[DFT (PBEsol)] Al3In2As3Sb2 in Cm: mixing energy relative to In5As3Sb2 and Al5As3Sb2 in the Cm structure = 12.34 meV atom⁻¹, hole effective mass (harmonic mean over directions) = 0.110 mₑ